Computed values

Crystal, Symmetry, Theory, Result
Mn5O6(TeO3)2, P-1, r2SCAN+U+rVV10, exfoliation energy 42.4 meV/Å²; exfoliation energy without the dispersion term 25.8 meV/Å²
K6W2O9, "Fm-3m, cubic", HSE06 hybrid DFT, calculated band gap 1.87 eV
FeRuP, "P-62m, hexagonal", r2SCAN meta-GGA, energy above competing phases 23 meV/atom; states at Fermi level 0.36 per eV per atom
Cu3Be8Al, "R3m, rhombohedral", r2SCAN meta-GGA, net moment 0.00 μB/atom